Computed values

compound  symmetry  functional  mean atoms-in-molecules (AIM) charge on La [e]  mean atoms-in-molecules (AIM) charge on Ni [e]  mean atoms-in-molecules (AIM) charge on Au [e]
orthorhombic Au3NiLa3  No. 44  r2SCAN  1.50  -0.56  -1.32